1. C13H10FNO (P21): r²SCAN+rVV10 2p-projected electron count per N site in the occupied bands 3.7, mean energy of the filled nitrogen 2p states measured from the valence band edge -6.27 eV, 2p-projected electron count per F site in the occupied bands 5.3, mean energy of the filled fluorine 2p states measured from the valence band edge -6.69 eV
2. CaPt3Ga4 (P4/mmm): DFT-r2SCAN ρ × λ (worst axis) 15.7 ×10⁻¹⁶ Ω m²